Calculated properties

HISS+SOC run on As1 Bi1 Hg1 [P3m1, #156], (11-20) surface plane, 10.2 Å thick finished: calculated min. direct gap = 0.580 eV
LDA run on Ba2 F1 O3 Y1 [P4/nmm, #129] finished: electron effective mass m* = 0.68 m0
GGA-PBEsol run on As1 Sr2 [I4/mmm, #139], (100) surface plane, 7.1 Å thick finished: surface energy = 0.53 J/m2
HSE run on TiMnS4 [P2/m], sheet, 1 layer finished: calculated band-gap energy = 0.27 eV
r²SCAN+rVV10 run on Br6 Cd2 Sn1 [C2/m, #12], aluminum on the cadmium site, 1 in every 8 substituted (remark: doubtful: a missing or small moment may come from starting with too little spin, or none) finished: calculated maximum gap around the Fermi energy = 1.438 eV, calculated HOMO-LUMO energy gap ΔE_HL = 0.000 eV
r²SCAN run on Ti4SbN2S [P-6m2], neutral N vacancy, 32-atom cell finished: mean outward displacement of first-shell atoms from the defect site = 0.060 Å, largest displacement of a host atom = 0.068 Å
WC run on Cs2PdHgBr6 [I4/mmm], neutral Pd vacancy, 40-atom cell finished: net spin magnetization integrated over the cell = 2 μ_B, highest spin magnetic moment among all atomic sites = 0.432 μ_B
HSE run on Au3 Cu2 [I4/mmm, #139], (110) surface plane, 4.0 Å thick (remark: doubtful) finished: D(E) averaged from about 0.2 eV below to about 0.2 eV above E_F = 0.240 states/eV per atom